First-principles data

compound & symmetry & system & theory & remark & result \\
\hline
rhombohedral zinc indium gallium oxide ZnInGaO$_4$ & R3m & substitutional Ag on the In site, ordered structural model, uncharged, 2 unpaired electrons per defect, orientation-averaged & PBEsol (partly with r2SCAN force constants) + T-matrix and Boltzmann transport & the same calculation in r2SCAN missed its lab check; leaves out scattering by the defect's spin or reorientation; the change in the bonds probably reaches beyond the atoms calculated; the real, disordered material conducts heat much less well & phonon thermal conductivity at 300 K and a defect density of 1 × 10¹⁷ cm⁻³ 22.7 W/m-K; lattice component of the thermal conductivity at 300 K with 1 × 10¹⁸ defects per cm³ 22.7 W/m-K; phonon thermal conductivity at 300 K and a defect density of 1 × 10¹⁹ cm⁻³ 22.6 W/m-K; lattice thermal conductivity at 300 K for a defect concentration of 1 × 10²⁰ cm⁻³ 21.7 W/m-K; lattice thermal conductivity at 300 K for a defect concentration of 1 × 10²¹ cm⁻³ 17.1 W/m-K \\
4H-SiC & P6$_3$mc & substitutional W on the C site, 4H structure, W relaxed to an interstitial-like position next to the vacant hexagonal carbon site, defect charge +2, 1×10²⁰ defects per cm³, excluding scattering by free carriers, mean over crystal directions & HSE06 (partly with r2SCAN force constants) + T-matrix and Boltzmann transport & the same calculation in r2SCAN missed its lab check on dopants that give free carriers; the defect's scattering is probably a little low; from a small supercell, whose images affect the defect strongly & lattice thermal conductivity at 300 K with defect scattering from force-constant changes only 158 W/m-K \\